First-principles data

CsAgO in I4/mmm by r2SCAN+rVV10 → compression modulus 26 GPa
La2MgRuO6 in R-3 by r²SCAN → D_calc 6.77 g/cc, E_coh 6.17 eV per atom
FeNbI6 in P1 by r2SCAN+U+rVV10 (remark: the magnetic order is undecided) → net magnetic moment μ 0.38 μ_B/atom
Rb3CuO3 in P-62m by r²SCAN → net magnetic moment μ 0.00 μ_B/atom